Simulation summary

the vapor-phase ligand metathesis of ZrF4 with SiH(CH3)3 giving ZrHF3 and SiF(CH3)3 was studied in ωB97X-D3(BJ), where its R_Zr–F (reacting bond in reactant 1) equals 1.90 Å, its MBO of the reacting Zr–F bond in reactant 1 equals 0.92, its Hirshfeld charge q_Zr in reactant 1 equals 1.06 e, its separation between the Si and H atoms of the second reactant's reacting bond equals 1.49 Å, its Si–H Mayer bond order in the second reactant (reacting bond) equals 0.94 and its Hirshfeld atomic charge q(Si) in the second reactant equals 0.36 e.